First-principles data

Within PBEsol+SOC, Co$_{8}$B$_{3}$C (P422) is found to have a density of states within about 0.4 eV of the Fermi energy of 1.054 states/eV per atom, a maximum local spin moment of 0.889 μ_B and a largest absolute orbital contribution to an atom's magnetic moment of 0.029 μ_B.
Mn$_{3}$Nb$_{2}$Ti (P4/mmm) (-0.5% uniaxial deformation along [100]) was studied in DFT-r2SCAN, where its calculated electronic band gap equals 0.0 eV.
Within DFT-r2SCAN, GeSi4C5 (I-4) (on the lattice of SnSi4C5) is found to have a calculated electronic band gap of 1.9 eV.
Within evGW@r2SCAN, ordered Sn$_{0.5}$Ge$_{0.5}$O$_{2}$ (I-4m2) ((001)-plane biaxial strain: -1.6%) is found to have a calculated electronic band gap of 4.2 eV.
Within DFT-HSE06, Ag$_{4}$Si (I-42m) is found to have a mean atomic volume of 18 Å³/atom.
CrC (Cmcm) (using the CrB cell parameters) was studied in PBEsol+SOC, where its density of states within about 0.2 eV of the Fermi energy equals 0.765 states/eV per atom.
Rh$_{5}$WMo$_{2}$ (Amm2) was studied in DFT-r2SCAN, where its mean atomic volume equals 14 Å³/atom.
CdHg2Zn2Te5 (R3m) was studied in PET-OMAD-S (machine-learned potential) (remark: without LO-TO splitting), where its highest Γ-point phonon frequency equals 184 1/cm.